First-principles data

According to HISS, oxygen vacancy near the interface of silicon (001) with HfSiO4 (interface 1: HfSiO4 on upper Si(001) face, distance into amorphous HfSiO4: 0.8 Å, nearest neighbors of site: 2 Si) (remark: one site in one model; one charge is only metastable; a nearby site is lower; a lower state of another sort isn't counted; a lower structure may be missing; the same calculation in HSE06 missed its lab check) has a transition level above valence band of Si (+2/0) of -0.15 eV.